Calculated properties

With harmonic transition-state theory on r2SCAN+rVV10//rev-vdW-DF2, we obtain for the reaction Ru(EtCp)(dmpd)* + H* → Ru(dmpd)* + EtCpH* on Ru(0001) (EtCpH: 1-ethylcyclopentadiene, dmpd: 2,4-dimethylpentadienyl) (remark: the same calculation in rev-vdW-DF2 missed its lab check on barriers; an adsorbed state has a lower form, perhaps behind a barrier; the path may rise further; only an estimate, as no saddle converged) a log10 k_fwd (s⁻¹ per site, unit coverages) at 200 °C of 2.4, a log10 k_fwd (s⁻¹ per site, unit coverages) at 300 °C of 3.9 and a log10 k_fwd (s⁻¹ per site, unit coverages) at 400 °C of 5.0.

With harmonic transition-state theory on rev-vdW-DF2, we obtain for the reaction CHCCH* → CHCC* + H* on Mo(111) (remark: this method missed its lab check on barriers) a log10 of the forward rate constant in s⁻¹ at 200 °C of 7.8, a log10 of the forward rate constant in s⁻¹ at 300 °C of 8.8, a log10 of the forward rate constant in s⁻¹ at 400 °C of 9.5 and a log10 of the backward rate constant in site⁻¹ s⁻¹ at 300 °C and unit coverages of 5.0.